Formula	Symmetry	Case	Functional	Remark	Result
trigonal TaMoCN	P3m1, no. 156	Sb(Ta) (site 3 of 3), 16.7% Sb	r2SCAN	doubtful: the result may have an error that comes from the set-up or the analysis	mean distance between the dopant and its 6 nearest neighbours 2.665 Å
rhombohedral ScGeSbTe4	R3m, no. 160	Hg(Sb), 1 in 4	r2SCAN+rVV10	doubtful	mean distance between the dopant and its 6 nearest neighbours 3.139 Å
Sn2S2SeTe	P3m1	Ga substituting for Sn (next to 3 S and 3 Te), under +1% of biaxial strain in the (0001) plane (on the ordered crystal's own axes), 25% Ga	PBE+D3(BJ)	-	mean distance between the dopant and its 6 nearest neighbours 2.919 Å; change in cell volume per atom 2.080 %
cubic ScZrCo4	F-43m, no. 216	Pd(Co), 1 in 16	PBEsol	-	mean distance between the dopant and its 6 nearest neighbours 2.504 Å
hexagonal Nb5MoN6	P-6m2, no. 187	Bi(Nb) (site 3 of 3), 20% Bi	LDA	-	mean distance between the dopant and its 6 nearest neighbours 2.781 Å; change in cell volume per atom 13.00 %
rhombohedral In3GaO6	R3, no. 146	W(In) (site 3 of 3), 1 in 12	PBEsol	doubtful	mean distance between the dopant and its 6 nearest neighbours 2.045 Å
monoclinic Sc4InAl2GaN8	P2/m, no. 10	Si(Al), 1 in 4	PBEsol	doubtful: the cells may differ in a second way, such as a distortion that only some of them made, so their differences needn't come from the stated change	mean distance between the dopant and its 6 nearest neighbours 2.035 Å
LiAuF6	R-3	Cd substituting for Au, 1 in 4	r2SCAN	doubtful	mean distance between the dopant and its 6 nearest neighbours 2.059 Å; change in cell volume per atom 0.608 %
rhombohedral Hf3Ti2N5	R-3m, no. 166	Sn(Ti), 25% Sn	PBEsol	-	mean distance between the dopant and its 6 nearest neighbours 2.981 Å; change in cell volume per atom 9.559 %
trigonal Ta2W3C2N3	P3m1, no. 156	H(N) (site 1 of 3), 16.7% H	PBEsol	-	mean distance between the dopant and its 6 nearest neighbours 2.143 Å; change in cell volume per atom -0.340 %